First-principles data

We ran mBJ on SbSiI7 [P-3] and found that its theoretical minimum direct gap minus fundamental gap with the modified Becke–Johnson potential is 0.04 eV.
We ran mBJ on Cs2CuSb [Cmcm] and found that its theoretical minimum direct gap minus fundamental gap with the modified Becke–Johnson potential is 0.11 eV.
We ran mBJ on KNaPtAs2 [P21/c] and found that its theoretical minimum direct gap minus fundamental gap with the modified Becke–Johnson potential is 0.56 eV.
When Cl1 Rh1 S1 [P63mc] is calculated with mBJ, the theoretical minimum direct gap minus fundamental gap with the modified Becke–Johnson potential is 0.32 eV.
We ran mBJ on Ge1 K1 [C2/c] and found that its theoretical minimum direct gap minus fundamental gap with the modified Becke–Johnson potential is 0.07 eV.
When K3 Pr1 S3 [R3c] is calculated with mBJ (remark: 4f levels left out), the theoretical minimum direct gap minus fundamental gap with the modified Becke–Johnson potential is 0.07 eV.
When B3 Ge1 Na2 [R-3m] is calculated with mBJ, the theoretical minimum direct gap minus fundamental gap with the modified Becke–Johnson potential is 0.18 eV.
When LiTl2FeCl6 [P4/mbm] is calculated with mBJ, the theoretical minimum direct gap minus fundamental gap with the modified Becke–Johnson potential is 0.10 eV.
We ran mBJ on Se2 Tl1 Y1 [R-3m] and found that its theoretical minimum direct gap minus fundamental gap with the modified Becke–Johnson potential is 0.73 eV.